{"formula": "a-SiO2 (4.1 OH/nm²)", "case": "reaction [C4H12NSi]* + CoCp(CO)2 → [C4H12NSi]Co(C5H5)(CO)* + CO (CoCp(CO)2 = dicarbonyl(cyclopentadienyl)cobalt) at a full inhibitor layer of bis(dimethylamino)dimethylsilane (bound by SiMe2(NMe2)2 + H* → SiC4H12N* + C2H7N; 2.1 per nm²), less one molecule per cell,, surface cell area 1.45 nm², p = 10 Pa", "xc": "transition-state theory on optB88-vdW//r2SCAN+rVV10", "remark": "not checked against measurements; one patch of a glass that a learned potential made; the reference layer relaxed to a lower form; the slab has a lower form; with estimated vibrations", "base-10 logarithm of the per-site net rate in s⁻¹ at 150 °C, assuming no competing reactions": -13.5, "base-10 logarithm of the per-site net rate in s⁻¹ at 250 °C, assuming no competing reactions": -11.0, "base-10 logarithm of the per-site net rate in s⁻¹ at 350 °C, assuming no competing reactions": -9.3}
{"formula": "wurtzite CoO(0001) with 5.7 bridging OH per nm² (a model of cobalt's native oxide)", "case": "trimethoxy(propyl)silane adsorbed, 1.40 nm² cell, gas at 10 Pa", "xc": "transition-state theory on rev-vdW-DF2//r2SCAN+rVV10", "remark": "not checked against measurements; includes a rearrangement of the surface; this method nearly closes the oxide's gap", "log10 of the equilibrium fractional coverage by the intact molecule at 250 °C, ignoring reactions": -7.8}
{"formula": "(2×2)-O/Ru(0001) with 1/4 ML of O at hcp sites", "case": "reaction MoCl5 → MoCl4* + Cl* at a full inhibitor layer of (dimethylamino)trimethylsilane (bound by SiMe3(NMe2) → SiC3H9* + C2H6N*; 1.1 per nm²), 1.76 nm² supercell", "xc": "r2SCAN+rVV10", "remark": "the inhibitors move aside, over an unknown barrier", "interatomic distance between the reacting molybdenum and chlorine atoms at the transition state [Å]": 2.98, "interatomic distance between the reacting molybdenum and oxygen atoms at the transition state [Å]": 2.05, "interatomic distance between the reacting chlorine and ruthenium atoms at the transition state [Å]": 2.86}
{"formula": "a-Al2O3 (7.2 OH/nm²)", "case": "reaction GeCl4 → GeCl3* + Cl* (with one of the surface's OH pulled off it and onto the Ge, so that the unit has no bond to the surface), surface cell area 1.11 nm², p = 10 Pa", "xc": "transition-state theory on ωB97M-V//r2SCAN+rVV10", "remark": "r2SCAN+rVV10 missed its lab check on sticking probabilities; a lower path may exist; includes a surface proton's move; one patch of a glass that a learned potential made; the saddle may be that of another motion; the slab has a lower form; with estimated vibrations", "log10 of the first-order rate constant for reaction of the adsorbed species, in s⁻¹, at 250 °C": 4.0}
{"formula": "amorphous HfO2 with 6.7 OH per nm²", "case": "reaction O-H* + ZnEt2 → O-ZnEt* + C2H6 (ZnEt2 = diethylzinc) at a full inhibitor layer of (dimethylamino)trimethylsilane (bound by SiMe3(NMe2) + H* → SiC3H9* + C2H7N; 2.5 per nm²), less one molecule per cell,, 1.19 nm² cell, gas at 10 Pa", "xc": "transition-state theory on ωB97M-V//r2SCAN+rVV10", "remark": "not checked against measurements; one patch of a glass that a learned potential made; with estimated vibrations", "Arrhenius parameter E_a for the rate constant from the adsorbed state at 250 °C [eV]": 0.47, "log10 of the first-order rate constant for reaction of the adsorbed species, in s⁻¹, at 250 °C": 8.7, "log10 k_r (reverse reaction, k_r in s⁻¹) at 250 °C": -2.4, "k_B T² d ln k_des/dT for the gaseous product at 250 °C [eV]": 0.31, "base-10 logarithm of the product desorption rate constant in s⁻¹ at 250 °C": 11.6, "log10 of the reactive sticking probability at 250 °C": -0.1}
{"formula": "pristine Cu(111)", "case": "Si(NCO)4 adsorbed, surface cell area 0.88 nm², p = 10 Pa", "xc": "transition-state theory on r2SCAN+rVV10", "log10 of the equilibrium fractional coverage by the intact molecule at 250 °C, ignoring reactions": -6.4}
{"formula": "bare TiN(100)", "case": "bis(ethylcyclopentadienyl)ruthenium adsorbed on a full inhibitor layer of diethyl disulfide (bound by Et2S2 → 2 C2H5S*; 2.8 per nm²), less one molecule per cell,, 1.78 nm² cell, gas at 10 Pa", "xc": "transition-state theory on r2SCAN+rVV10", "remark": "not checked against measurements; with estimated vibrations", "log10 of the equilibrium fractional coverage by the intact molecule at 250 °C, ignoring reactions": -7.6}
{"formula": "clean RuO2 (110) facet", "case": "HfCl4 adsorbed on a full inhibitor layer of aniline (bound by aniline → C6H6N* + H*; 1.7 per nm²), less one molecule per cell,, surface cell area 1.18 nm², p = 10 Pa", "xc": "transition-state theory on r2SCAN+rVV10", "remark": "not checked against measurements; r2SCAN+rVV10's magnetism here may be an artefact; with estimated vibrations", "log10 of the equilibrium fractional coverage by the intact molecule at 250 °C, ignoring reactions": 0.0}